Simulation summary

Task: estimate the a mean-field microkinetic model on RPBE//rev-vdW-DF2 (worse than guessing on published processes) result for thermally activated (plasma-free) ALD of CoSi on CoSi(100) exposing both Co and Si, exposures in the order Co(CO)3(NO), SiHCl3, H2 (doses: 10 Pa for 2 s then 100 Pa for 10 s then 100 Pa for 10 s, with 5 s purges) (remark: this model missed its lab check; growth from the precursor alone may be false; the model has no sink for the precursor's carbon, so any that stays limits growth; saturation is unsure, as dense layers rebuild the surface; no growth of CoSi, with solid SiO2 favoured; that may be false, as this functional puts deposition too far uphill; not yet steady).
Answer: net growth per cycle (GPC) of Co at 100 °C 0.034 atoms/nm² and net growth per cycle (GPC) of Si at 100 °C 0.034 atoms/nm²

Q: What does a mean-field microkinetic model on rev-vdW-DF2 (worse than guessing on published processes) give for thermal AB-cycle ALD of CoSi2 (A = CoCl2, B = SiH2Cl2) on Si-terminated CoSi2(111) (doses: 10 Pa for 2 s then 100 Pa for 10 s, with 5 s purges) (remark: this model missed its lab check; growth from the precursor alone may be false; some by-products' volatility is assumed; saturation is unsure, as dense layers rebuild the surface; no growth of CoSi2; that may be false, as this functional puts deposition too far uphill; not yet steady; growth may be false, as a reactant would probably just condense)?
A: The net growth per cycle (GPC) of Co at 100 °C is 0.0079 atoms/nm², the net growth per cycle (GPC) of Si at 100 °C is 0.00 atoms/nm², the net growth per cycle (GPC) of Co at 200 °C is 0.081 atoms/nm² and the net growth per cycle (GPC) of Si at 200 °C is 0.0079 atoms/nm².